{"formula": "LaMnF6", "sg": "P-1", "xc": "r2SCAN+U", "volume [Å³ per atom]": 13.8}
{"formula": "PtTa", "sg": "Pmma, orthorhombic", "xc": "DFT (r2SCAN)", "shear modulus [GPa]": 113, "Young's modulus [GPa]": 297}
{"formula": "CoFeLi4S4", "sg": "P1, triclinic", "xc": "DFT (r2SCAN)", "bulk modulus [GPa]": 50}
{"formula": "CO4Ta", "sg": "Cmmm, orthorhombic", "xc": "r2SCAN+rVV10", "formation energy [eV per atom]": -2.17}
{"formula": "B3K2Na3", "sg": "Pmmm, orthorhombic", "xc": "DFT (r2SCAN)", "formation energy [eV per atom]": 0.01}
{"formula": "Fe17O32Ti7", "sg": "P1, triclinic", "xc": "r2SCAN+U", "volume [Å³ per atom]": 11.1}
{"formula": "CrVO4", "sg": "Pmn21", "xc": "r2SCAN+U", "density [g/cm³]": 4.65}
{"formula": "GaGe3N5", "sg": "C2/m, monoclinic", "xc": "DFT (r2SCAN)", "net magnetic moment [μB per atom]": 0.00}